lanthanum scandium aluminum oxide La₂ScAlO₆ (R32) by DFT (r2SCAN) => energy of formation -3.69 eV per atom
V₇B₆S₆ (P3̄1m) by DFT-PBE => energy of formation -0.86 eV per atom
strontium iron tin oxide Sr₄Fe₃SnO₁₂ (R3̄) by r2SCAN+U => energy of formation -2.29 eV per atom
BaGa₂SiTe₆ (P1) by r2SCAN+rVV10 => energy of formation -0.66 eV per atom
lithium lanthanum gold oxide LiLaAu₂O₅ (P1) by DFT (r2SCAN) => energy of formation -1.53 eV per atom
Co-Ga-Sn compound Co₃Ga₂Sn (Cmmm) by DFT (r2SCAN) => energy of formation -0.08 eV per atom
CuHgSi₃As₅ (P1) by DFT (r2SCAN) => energy of formation -0.07 eV per atom
lanthanum palladium copper germanide La₂PdCuGe₆ (P4mm) by DFT-PBEsol => energy of formation -0.62 eV per atom
barium lutetium zinc oxide BaLu₂ZnO₅ (Pmmn) by DFT (r2SCAN) => energy of formation -3.11 eV per atom
clinosafflorite (CoAs₂) by DFT-PBE => energy of formation -0.32 eV per atom [observed: formation enthalpy = -92.1 kJ/mol]
iron scandium gallium sulfide Fe₂Sc₃Ga₃S₁₂ (P6₃) by DFT (r2SCAN) => energy of formation -1.20 eV per atom
Hf-Ni-Sn compound Hf₂Ni₂Sn (P4₂/mnm) by DFT-PBE => energy of formation -0.56 eV per atom
PdSeS (Pc) by r2SCAN+rVV10 => energy of formation -0.32 eV per atom
K₄GeSe₄ (P4̄3m) by HSEsol => energy of formation -1.02 eV per atom
uranium manganese nitride UMn₂N (P4/nmm) by r2SCAN+rVV10 => energy of formation -0.66 eV per atom
zirconium manganese arsenide ZrMn₄As₂ (P4₂/mnm) by DFT (r2SCAN) => energy of formation -0.45 eV per atom
K2PdTe2 (Immm) by r2SCAN+rVV10 => energy of formation -0.93 eV per atom
sodium molybdenum oxide NaMoO₂ (R3̄m) by r2SCAN+U => energy of formation -1.98 eV per atom
CsH₄IF₄ (R3) by DFT-PBE => energy of formation -1.57 eV per atom
RbKAuSb (Pmmn) by r2SCAN+rVV10 => energy of formation -0.57 eV per atom
Fe₄Co₂SiP (P4̄m2) by r2SCAN+rVV10 => energy of formation -0.29 eV per atom
cesium magnesium chloride Cs₃Mg₂Cl₇ (I4/mmm) by hybrid DFT (HSE06) => energy of formation -2.09 eV per atom
Ba₂Mn₂GeSb₃ (Imm2) by DFT (r2SCAN) => energy of formation -0.69 eV per atom
Cm₂Zr₃O₉ (P1) by DFT (r2SCAN) => energy of formation -3.63 eV per atom